First-principles data

At the HSE06 level, HfTi3Cr2Si4 in Amm2 shows a density of states within about 0.4 eV of the Fermi level of 0.318 states/eV per atom.

At the LDA (VWN) level, a neutral Sc vacancy in rock-salt ScN in Fm-3m (32-atom cell) shows a density of states within about 0.4 eV of the Fermi level of 0.263 states/eV per atom.

At the HSE06 level, a neutral vacant silicon site (Va_Si) in hexagonal Nb2Ni3Si (niobium nickel silicide) in P63/mmc (36-atom cell) (remark: doubtful: the average over energy may be far from the value at the Fermi level itself, and can even change the other way) shows a density of states within about 0.4 eV of the Fermi level of 0.873 states/eV per atom.

At the r²SCAN+rVV10 level, Fe substituting for Ru in MgRu2Ge2 in P4/mbm (1 in 12) shows a density of states within about 0.4 eV of the Fermi level of 0.370 states/eV per atom.

At the HSE06 level, Zr substituting for Sc in Sc2AgSi2 in P4/mbm (1 in 12) shows a density of states within about 0.4 eV of the Fermi level of 0.351 states/eV per atom.

At the LDA level, tungsten-site zinc (Zn_W) in monoclinic tungsten diarsenide in C2/m (1 in 12) shows a density of states within about 0.4 eV of the Fermi level of 0.406 states/eV per atom.

At the PBEsol level, a neutral vacant zirconium site (Va_Zr) (13-fold site) in monoclinic intermetallic Zr4Zn2In5 in P2/m (33-atom cell) shows a density of states within about 0.4 eV of the Fermi level of 0.547 states/eV per atom.

At the PBEsol level, La4Si3 in I-43d (remark: doubtful: the average over energy may be far from the value at the Fermi level itself, and can even change the other way) shows a density of states within about 0.4 eV of the Fermi level of 0.668 states/eV per atom.

According to r2SCAN, copper-site palladium (Pd_Cu) in tetragonal intermetallic NbCuAl2 in P4/mmm (1 in 8) has a density of states within about 0.4 eV of the Fermi level of 0.301 states/eV per atom.

According to TM, Zr3Ag3S8 in R-3m has a density of states within about 0.4 eV of the Fermi level of 0.288 states/eV per atom.

At the r2SCAN level, antimony-site lead (Pb_Sb) in orthorhombic Mg2Pt5Sb (magnesium platinum antimonide) in Pbam (1 in 4) shows a density of states within about 0.4 eV of the Fermi level of 0.314 states/eV per atom.

According to r²SCAN+SOC, tetragonal intermetallic MgZr2In in P4/mmm has a density of states within about 0.4 eV of the Fermi level of 0.780 states/eV per atom.

According to r²SCAN+SOC, phosphorus-site carbon (C_P) in orthorhombic HfFeP (hafnium iron phosphide) in Pnma (1 in 8) has a density of states within about 0.4 eV of the Fermi level of 0.623 states/eV per atom.

At the LDA level, ZrPtSe2Te2 in P-3m1 shows a density of states within about 0.4 eV of the Fermi level of 0.331 states/eV per atom.

According to r2SCAN, Co substituting for Fe in Hf2Fe2Zn in P4/mbm (1 in 12) has a density of states within about 0.4 eV of the Fermi level of 0.737 states/eV per atom, a spin polarisation near the Fermi level of -6.52 % and a largest spin moment on one atom of 1.944 μB.

According to HSE06, nickel-site gold (Au_Ni) in cubic CuNiP (copper nickel phosphide) in F-43m (1 in 8) has a density of states within about 0.4 eV of the Fermi level of 0.441 states/eV per atom.